Computed values

[r2SCAN+rVV10 with HSE06 band edges] cubic gallium antimonide (110)/orthorhombic germanium selenide (001): valence band offset (film relative to the substrate) = 0.161 eV, conduction band offset (film relative to the substrate) = -0.556 eV
[r2SCAN+rVV10 with HSE06 band edges] Pnma CaSnO3(001) on F-43m BeTe(110): valence band offset (film relative to the substrate) = -2.68 eV, conduction band offset (film relative to the substrate) = -0.856 eV
[r2SCAN+rVV10 with HSE06 band edges] rhombohedral gallium oxide (0001)/rhombohedral Ca2AsI(0001): valence band offset (film relative to the substrate) = -2.08 eV, conduction band offset (film relative to the substrate) = 0.446 eV
[r2SCAN+rVV10 with HSE06 band edges] cubic potassium magnesium fluoride (110)/perovskite gadolinium orthogallate (001) (remark: 4f levels left out): valence band offset (film relative to the substrate) = -3.40 eV, conduction band offset (film relative to the substrate) = 0.578 eV
[r2SCAN+rVV10 with HSE06 band edges] cubic rubidium fluoride (100)/zinc-blende zinc telluride (100): valence band offset (film relative to the substrate) = -5.07 eV, conduction band offset (film relative to the substrate) = 0.636 eV
[r2SCAN+rVV10 with HSE06 band edges] cubic potassium chloride (100)/cubic beryllium sulfide (100): valence band offset (film relative to the substrate) = -1.04 eV, conduction band offset (film relative to the substrate) = 1.47 eV
[r2SCAN+rVV10 with HSE06 band edges] hexagonal aluminum nitride (10-10)/orthorhombic strontium carbonate (001), coincidence cell 3: valence band offset (film relative to the substrate) = 3.02 eV, conduction band offset (film relative to the substrate) = 2.26 eV
[r2SCAN+rVV10 with HSE06 band edges] Fm-3m KCl(100) on P-4m2 CdZnTe2(001) [zincblende (100)]: valence band offset (film relative to the substrate) = -3.21 eV, conduction band offset (film relative to the substrate) = 1.85 eV
[r2SCAN+rVV10 with HSE06 band edges] F-43m ZnTe(110) on Pnma SrGd2O4(001) (remark: 4f levels left out): valence band offset (film relative to the substrate) = 1.82 eV, conduction band offset (film relative to the substrate) = -1.24 eV
[r2SCAN+rVV10 with HSE06 band edges] Fm-3m CaF2(111) on P42/mnm MgSb2O6(001): valence band offset (film relative to the substrate) = -2.13 eV, conduction band offset (film relative to the substrate) = 4.09 eV
[r2SCAN+rVV10 with HSE06 band edges] Fd-3m La2Zr2O7(110) on P21/c LaTaO4(001): valence band offset (film relative to the substrate) = -0.478 eV, conduction band offset (film relative to the substrate) = 0.0696 eV
[r2SCAN+rVV10 with HSE06 band edges] cubic silicon(110)/orthorhombic iron diphosphide (101), coincidence cell 2: valence band offset (film relative to the substrate) = 0.272 eV, conduction band offset (film relative to the substrate) = -0.226 eV
[r2SCAN+rVV10 with HSE06 band edges] rock-salt potassium fluoride (100)/orthorhombic Sr2Sn(100): valence band offset (film relative to the substrate) = -6.66 eV, conduction band offset (film relative to the substrate) = 1.21 eV
[r2SCAN+rVV10 with HSE06 band edges] cubic scandium fluoride (110)/cubic indium phosphide (110): valence band offset (film relative to the substrate) = -5.54 eV, conduction band offset (film relative to the substrate) = 1.87 eV
[r2SCAN+rVV10 with HSE06 band edges] rock-salt lithium iodide (100)/titanium dioxide (100) [P4_2/mnm]: valence band offset (film relative to the substrate) = 2.86 eV, conduction band offset (film relative to the substrate) = 4.45 eV
[r2SCAN+rVV10 with HSE06 band edges] P63mc MgTe(10-10) on Fm-3m Mg2Ge(111): valence band offset (film relative to the substrate) = -1.76 eV, conduction band offset (film relative to the substrate) = 0.932 eV